compound & space group & system & functional & result \\
\hline
HfFe$_5$ & F$\bar{4}$3m & at a pressure of 7.5 GPa & DFT (PBEsol) & lowest optical phonon at the zone centre (negative if imaginary) 177.1 cm⁻¹ \\
Sr2CdSe3 & Immm & - & DFT (PBEsol) & lowest optical phonon at the zone centre (negative if imaginary) -53.80 cm⁻¹; mean electronic relative permittivity 7.056; long-wavelength refractive index (mean over directions) 2.656 \\
ordered Cd$_{0.75}$Hg$_{0.25}$S & P$\bar{4}$3m & - & PET-MAD-S 1.6 (machine-learned potential) & lowest optical phonon at the zone centre (negative if imaginary) 29.27 cm⁻¹; mean lattice thermal conductivity at 300 K 1.951 W/(m K); mean lattice thermal conductivity at 300 K with a single isotope of each element 1.984 W/(m K) \\
TaRu$_5$ & Cmmm & - & HSE06 hybrid DFT & lowest optical phonon at the zone centre (negative if imaginary) 95.19 cm⁻¹ \\
TiAg$_2$Ga & P6$_3$/mmc & - & SevenNet-l3i5 (machine-learned potential) & lowest optical phonon at the zone centre (negative if imaginary) -43.12 cm⁻¹ \\
NbCrCo & Imma & at 6 GPa & r2SCAN meta-GGA & lowest optical phonon at the zone centre (negative if imaginary) 122.7 cm⁻¹ \\
Ba2LiAuAs2 & P-6m2 & -1% biaxial strain in the (10-10) plane & DFT (PBEsol) & lowest optical phonon at the zone centre (negative if imaginary) 61.60 cm⁻¹ \\
MgHfIrGa & F$\bar{4}$3m & - & DFT (PBEsol) & lowest optical phonon at the zone centre (negative if imaginary) 137.2 cm⁻¹; birefringence (extraordinary less ordinary index) 0.000 \\
CoNiAgIr & Pmm2 & at the lattice parameters of CoNiAgCu & PET-OMat-S (machine-learned potential) & lowest optical phonon at the zone centre (negative if imaginary) 93.75 cm⁻¹ \\
In2Al3As5 & I-4m2 & at 2 GPa & HSE06 hybrid DFT & lowest optical phonon at the zone centre (negative if imaginary) 50.29 cm⁻¹ \\
MnP-type nickel germanide & - & - & DFT (PBEsol) & lowest optical phonon at the zone centre (negative if imaginary) 105.3 cm⁻¹ \\
PdAu$_2$Zn$_2$ & R$\bar{3}$m & - & HISS & lowest optical phonon at the zone centre (negative if imaginary) 94.57 cm⁻¹ \\
Ru$_3$CN$_2$ & Amm2 & at the lattice parameters of Ta$_3$CN$_2$ & DFT (PBEsol) & lowest optical phonon at the zone centre (negative if imaginary) -182.8 cm⁻¹ \\
BaSrCdB$_2$O$_6$ & Cm & - & r2SCAN+D3(BJ) & lowest optical phonon at the zone centre (negative if imaginary) 94.67 cm⁻¹; mean electronic relative permittivity 3.293; long-wavelength refractive index (mean over directions) 1.815 \\
scheelite-type erbium orthovanadate & - & - & MACE-MPA-0 (machine-learned potential) & lowest optical phonon at the zone centre (negative if imaginary) 102.1 cm⁻¹ \\
BaSb2O6 & P4/mmm & -1% biaxial strain in the (001) plane & HSE06 hybrid DFT & lowest optical phonon at the zone centre (negative if imaginary) 125.4 cm⁻¹ \\